Computed values

InGaZnO₄ (amorphous, quench rate = 3 K/ps), O atom (bonded to 3 In; 1.77 Å from the defect) at interstitial H (charge -1; as a hydroxyl; nearest metals Ga at 2.4 Å, In at 2.5 Å, In at 2.8 Å, In at 3.2 Å and Zn at 3.3 Å) by LAK on r²SCAN geometries (remark: such values missed their lab check; a learned potential made the glass; it may ionize in a larger cell; metals trap two of the electrons, and in HSE06 such forms are almost never as stable as charge +1; includes a lasting rearrangement of the glass; the sign means little, as η is near 1) -> ¹⁷O C_Q 3.96 MHz